| crystal | symmetry | system | functional | result |
|---|---|---|---|---|
| Rb₂Pt₃S₄ | Fmmm | neutral missing platinum atom (v_Pt) (site 2 of 2), 36 atoms per supercell, pure elements as reference | r²SCAN+D3(BJ) | formation energy 1.94 eV |
| HfPd4Au4 | I4/mmm | - | DFT (PBEsol) | atomic volume 16.0 Å³ per atom |
| LaCoPoO6 | P312 | (11-20) surface, 5.2 Å film | HISS | largest on-site spin moment 1.237 Bohr magnetons |
| HfZr₃Mo₄Si₄ | Pm | - | r2SCAN meta-GGA | atomic volume 16.8 Å³ per atom |
| Cu₂SiTe₃ | Cm | - | r2SCAN meta-GGA | density of states N(E) averaged over approximately EF ± 0.4 eV 0.155 states/eV per atom; GH 27.53 GPa; isotropic Young's modulus in the Voigt–Reuss–Hill (VRH) scheme 71.39 GPa; Poisson's ratio (Hill) 0.296; polycrystalline longitudinal elastic wave velocity vl 4.079 km/s; polycrystalline shear wave velocity 2.194 km/s |
| InGa3Al3Sb7 | Imm2 | neutral Ga vacancy (site 1 of 3), 28-atom cell, from the pure elements | PET-OMAD-S (machine-learned potential) | formation energy 2.27 eV |
| Ca₂TaPt₃Si₄ | C222 | substitutional gold impurity at the platinum site (Au_Pt) (4-fold site), site fraction 1/9 | vdW-DF2 | density of states N(E) averaged over approximately EF ± 0.4 eV 0.464 states/eV per atom |
| CdZn₂S₃ | Imm2 | (1 0 0) slab, 5.8 Å thin film | HSE06 hybrid DFT | mean distance to the closest neighbouring atom 2.323 angstrom; height difference between the highest and lowest nuclei in the film 4.276 angstrom; minimum atomic pair distance r_min 2.260 angstrom |